Computed values

Task: estimate the r²SCAN result for Ni4Au3 (I4/mmm).
Answer: net magnetic moment μ 0.39 μB per atom

Task: estimate the PET-OMat-S (machine-learned potential) result for cubic TaTi$_{2}$ (Fd-3m, no. 227).
Answer: bulk elastic modulus 118 GPa

Q: What does GGA-PBEsol give for Ag2CuSn9 (C2/m) (on the lattice of Ag2CuIn9)?
A: The avg. NN distance r$_{NN}$ is 2.812 Å and the average first-shell bond length around the Sn site is 3.184 Å.

Q: What does r²SCAN give for CrIBr2 (C2) (no spin)?
A: The calculated E$_{gap}$ is 0.00 eV.

Q: What does vdW-DF-C09 give for trigonal NbMn$_{8}$Co$_{3}$ (P3m1, no. 156)?
A: The electronic DOS in a window of about ±0.4 eV centered on the Fermi energy is 1.322 states/eV per atom, the spin polarisation near the Fermi level is 5.50 % and the largest local spin magnetic moment μ$_{spin}$ is 1.195 μB.

Task: estimate the SOGGA result for tetragonal Ti$_{3}$AuIn$_{2}$ (P4/mmm, no. 123).
Answer: min. optical phonon freq. at Γ (imag. as negative) 72.64 cm⁻¹

Task: estimate the r2SCAN+D3(BJ) result for SnBiSe3 (R-3) (+0.8% biaxial strain in the (0001) plane).
Answer: total energy per atom referenced to zero strain 0.934 meV per atom and half-trace of the in-plane stress tensor (compression negative) 0.657 GPa

Q: What does r2SCAN+D3(BJ) give for triclinic C$_{4}$H$_{5}$N$_{3}$O$_{2}$ (P1, no. 1) (uniaxial [010] strain of +2%, laterally clamped) (remark: doubtful)?
A: The electron effective mass m* is 3.52 m0.

Task: estimate the r²SCAN result for Pb2GeMgTe4 (Cmmm).
Answer: lattice parameter along the a axis 8.902 Å, b-axis length 12.56 Å, c lattice constant 4.466 Å, volumetric mass density 6.794 g/cc, avg. NN distance r$_{NN}$ 3.125 Å and shortest Pb–neighbor distance in the first coordination shell 3.141 Å

Q: What does HSE give for hexagonal tricobalt nitride (biaxially strained by -1.5% in the (11-20) plane)?
A: The net magnetic moment μ is 1.00 μB per atom.

Q: What does HSE give for tetragonal IrRhPb$_{4}$ (P4/mmm, no. 123) (remark: doubtful: it includes the strain energy of another functional's geometry)?
A: The heat of formation is -0.06 eV/atom.

Task: estimate the MACE-MPA-0 (machine-learned potential) result for tetragonal TaW$_{4}$Cr$_{4}$ (I4/mmm, no. 139) (biaxially strained by -2% in the (001) plane).
Answer: total energy per atom referenced to zero strain 18.88 meV per atom and half-trace of the in-plane stress tensor (compression negative) -10.61 GPa

Task: estimate the AK13 result for trigonal Na$_{2}$BeGeSb$_{2}$ (P3m1, no. 156).
Answer: orientationally averaged electronic relative permittivity ε$_{r}$,∞ 8.345, energy at which optical absorption first reaches 10 per micrometre 2.192 eV, reflectance at 589 nm 33.19 %, index of refraction at 589 nm 3.684, imaginary part of the refractive index at 589 nm 0.343 and index of refraction at 193 nm 1.408

Q: What does GGA-PBEsol give for tetragonal TiNi$_{6}$Ga (P4/mmm, no. 123)?
A: The cell volume per atom is 11.1 Å³ per atom.

Q: What does GGA-PBEsol give for La2Mn2CSi2 (C2/m)?
A: The electronic DOS in a window of about ±0.2 eV centered on the Fermi energy is 0.881 states/eV per atom.

Q: What does PBEsol+D3(BJ) give for tetragonal ZnGaAlS$_{4}$ (I-4, no. 82) (biaxially strained by -2.4% in the (001) plane) (remark: doubtful)?
A: The harmonic average of the effective mass of holes over crystal directions is 0.551 m0.